First-principles data

Compound	Space group	Method	Volume [Å³ per atom]
Bi1 Cu1 F4	Cmmm	r2SCAN	15
Fe1 Ni2 Pd1	P4/mmm	EAM (force field)	12